- cluster of 5 rhodium atoms on an octahedrally coordinated (1T) SnS2 monolayer, unreacted with the surface: r2SCAN+rVV10 (remark: this method missed its lab check; a much lower form may have been missed; rests on an intact structure that is metastable against reacting with the surface; the flat form isn't level) energy of the heaped or upright form less the flat-lying form -1.29 eV
- W(110)-supported Sn6 cluster, unreacted with the surface: DFT-PBEsol (remark: the same calculation in r2SCAN+rVV10 missed its lab check; a larger cell may hold a lower, longer shape) energy of the heaped or upright form less the flat-lying form 1.34 eV
- a 2-atom Ir cluster on monolayer WSe2, unreacted with the surface: HSE06+D3(BJ)//r2SCAN+rVV10 (remark: the same calculation in r2SCAN+rVV10 missed its lab check; rests on an intact structure that is metastable against reacting with the surface; its magnetic state differs between methods; the flat form isn't level) energy of the heaped or upright form less the flat-lying form -0.06 eV
- a 6-atom W cluster on monolayer MoTe2, unreacted with the surface: rev-vdW-DF2 (remark: the same calculation in r2SCAN+rVV10 missed its lab check; rests on an intact structure that is metastable against reacting with the surface) energy of the heaped or upright form less the flat-lying form -2.59 eV
- a 5-atom Co cluster on graphene, unreacted with the surface: r2SCAN+rVV10 (remark: this method missed its lab check) energy of the heaped or upright form less the flat-lying form -1.43 eV
- clean W-terminated WC(0001) surface with an adsorbed Rh_6 cluster, unreacted with the surface: RPBE (remark: the same calculation in r2SCAN+rVV10 missed its lab check; a larger cell may hold a lower, longer shape) energy of the heaped or upright form less the flat-lying form 2.34 eV
- a 6-atom Al cluster on TiN(111), with a full layer of O in the places of the next N, unreacted with the surface: r2SCAN+rVV10 (remark: this method missed its lab check; a larger cell may hold a lower, longer shape; an idealized termination; the flat form isn't level) energy of the heaped or upright form less the flat-lying form -0.11 eV
- 5-atom Au cluster adsorbed on Si(111) whose top Si atoms each carry one CH3, unreacted with the surface: rev-vdW-DF2 (remark: the same calculation in r2SCAN+rVV10 missed its lab check; a larger cell may hold a lower, longer shape) energy of the heaped or upright form less the flat-lying form 0.19 eV
- a 5-atom Al cluster on bare α-Al2O3(0001), unreacted with the surface: r2SCAN+rVV10 (remark: this method missed its lab check; the flat form isn't level) energy of the heaped or upright form less the flat-lying form -0.08 eV
- RuO2(110)-supported Rh_3 cluster (bare support), unreacted with the surface: RPBE (remark: the same calculation in r2SCAN+rVV10 missed its lab check; the slab's magnetism may be an artefact; its magnetic state differs between methods) energy of the heaped or upright form less the flat-lying form 0.72 eV
- Mo(110)-supported Cu5 cluster, unreacted with the surface: DFT-PBEsol (remark: the same calculation in r2SCAN+rVV10 missed its lab check) energy of the heaped or upright form less the flat-lying form 0.99 eV
- Pt_4 cluster on the clean m-HfO2(-111) surface, unreacted with the surface: r2SCAN+rVV10 (remark: this method missed its lab check) energy of the heaped or upright form less the flat-lying form -0.63 eV